Calculated properties

crystal & space group & case & method & remark & result \\
\hline
Sb$_2$AsS$_2$ & C2/m & - & r2SCAN meta-GGA & - & Fröhlich-model mass m* of valence-band holes 0.39 m_e; electron effective mass in the Fröhlich model 0.30 m_e \\
kyawthuite (bismuth antimonate) & - & electrons & HSE06 + spin-orbit coupling & - & peak τ-scaled power factor σS²/τ at 300 K 6.8 ×10¹⁰ W/(m K² s); peak τ-scaled power factor σS²/τ at 600 K 16 ×10¹⁰ W/(m K² s); peak τ-scaled power factor σS²/τ at 900 K 24 ×10¹⁰ W/(m K² s) \\
gallium selenite & P6$_3$/m & 600 K & r2SCAN meta-GGA & - & frequency at 50% cumulative lattice thermal conductivity for 100 nm grains 51 1/cm; frequency at 90% cumulative lattice thermal conductivity for 100 nm grains 166 1/cm \\
Y$_2$CF$_2$ & P$\bar{3}$m1 & - & r2SCAN meta-GGA & - & isochoric specific heat capacity (298 K) 0.467 J g⁻¹ K⁻¹ \\
Sr$_2$PO$_3$N & Pnma & holes & HSE06 + spin-orbit coupling & - & 600 K Seebeck coefficient when doped to 1e+18 carriers per cubic centimeter 709 μV/K; 600 K Seebeck coefficient when doped to 1e+19 carriers per cubic centimeter 510 μV/K; 600 K Seebeck coefficient when doped to 1e+20 carriers per cubic centimeter 312 μV/K; 600 K Seebeck coefficient when doped to 1e+21 carriers per cubic centimeter 116 μV/K \\
alpha-Ta2C & P-3m1 & - & r2SCAN meta-GGA & - & F$_{vib}$(50 K) 59 meV atom⁻¹; F$_{vib}$(100 K) 57 meV atom⁻¹; F$_{vib}$(200 K) 45 meV atom⁻¹; F$_{vib}$(298 K) 24 meV atom⁻¹; F$_{vib}$(600 K) -76 meV atom⁻¹; F$_{vib}$(1000 K) -265 meV atom⁻¹ \\
TlLuSe$_2$ (thallium lutetium selenide) & R$\bar{3}$m & 600 K & r2SCAN+rVV10 & - & median mean free path of heat-carrying phonons 3.9 nm; median v$_g$ (heat carriers) 1.5 km s⁻¹; median relaxation time τ of the heat carriers 2.8 ps \\
CdSbP & C2 & - & r2SCAN and r2SCAN+rVV10 & - & refractive index for light polarized along the b axis 3.592; refractive index for light polarized at θ = 55° from z and φ = 0° from x 3.838; refractive index for light polarized at θ = 35° from z and φ = 180° from x 4.404 \\
Zn$_2$TeSe & P$\bar{4}$m2 & - & HSE06 + spin-orbit coupling & - & undoped conductivity σ divided by scattering time τ at 900 K 6.5e-05 ×10¹⁸ per Ω m s \\
wurtzite indium(III) antimonide & - & - & r2SCAN + spin-orbit coupling & The undoped crystal's own electrons and holes change the coefficient by 10 μV/K or more up to 10¹⁹ per cm³ at 300 K, up to 10¹⁹ at 600 K and up to 10¹⁹ at 900 K, and the second set's often at heavier doping and lower temperature too. Those values, of which some even have their sign reversed, hang on the gap, and on giving electrons and holes the same relaxation time. r2SCAN can close a real gap. HSE06 gives these bands a gap of 0.12 eV & intrinsic carrier density at 300 K 2.8e+17 cm⁻³; intrinsic carrier density at 600 K 1.3e+18 cm⁻³; intrinsic carrier density at 900 K 4e+18 cm⁻³ \\
SbPS & P1 & - & r2SCAN and r2SCAN+rVV10 & signs depend on the cell's orientation & ionic contribution to the Pockels coefficient r$_{21}$ 3.65 pm/V; ionic contribution to the Pockels coefficient r$_{33}$ 2.22 pm/V; ionic contribution to the Pockels coefficient r$_{22}$ -4.02 pm/V; ionic contribution to the Pockels coefficient r$_{11}$ -2.18 pm/V; ionic contribution to the Pockels coefficient r$_{62}$ 1.37 pm/V; ionic contribution to the Pockels coefficient r$_{41}$ 1.47 pm/V \\
manganese difluoride & Pbcn & - & r2SCAN+U & - & rms atomic displacement of manganese per Cartesian direction at 0 K 0.046 angstrom; rms atomic displacement of fluorine per Cartesian direction at 0 K 0.067 angstrom \\